Computed values

compound, system, theory, "C 1s binding energy (referenced to the vacuum level of the adsorbate-free surface, calibrated to one measured line) [eV]"
hydroxyl-terminated α-Al₂O₃(0001) at a bridging OH coverage of 15.3 nm⁻², "C atom (in a molecule with no bond to the surface; bonded to 4 C) of intact adsorbed tBuCOOH, coverage 0.73 × 10¹⁴ cm⁻²", HSE06 ΔSCF on r²SCAN+rVV10 geometries, 290.27